First-principles data

Compound	Symmetry	Case	Method	Remark	Segregation energy per In atom from the bulk to the relaxed fracture surface (negative for an embrittler) [eV]	Change in relaxed work of separation ΔW_sep/W_sep,0 relative to the pure crystal [%]	Ideal work of separation to form two relaxed surfaces [J/m2]
tetragonal molybdenum disilicide	#139	decohesion at a (001) layer of indium atoms substituting for silicon, C11b structure, 2.44 In per nm² or 1 per 4 primitive cells of the plane, neutral cell, cut between atomic planes 1.33 Å apart, with Si outermost on both sides	r²SCAN+rVV10 on r²SCAN geometries	not checked against measurements	-2.38	-17.0	4.54